orthorhombic Ca3Cu2Ga9 (No. 71)
functional: r²SCAN
single-crystal elastic constant C22: 114 GPa
single-crystal elastic constant C23: 33.1 GPa

AlGaAs2(001) (P-4m2) [zincblende (100)] with a Ca3Ti2O7(100) (Cmc2_1) overlayer
functional: r²SCAN+rVV10 with HSE06 band edges
remark: this method missed its lab check
CBO (Ca3Ti2O7 relative to AlGaAs2): -0.96 eV

rhombohedral LiBa2Pt (No. 160)
functional: r²SCAN+rVV10
volume per atom: 36 Å³ per atom

monoclinic BaHgBe2F8 (No. 12)
functional: r²SCAN
principal component of the electric field gradient at the mercury site: -19.6 ×10²¹ V/m²
asymmetry parameter η of the Hg EFG tensor: 0.63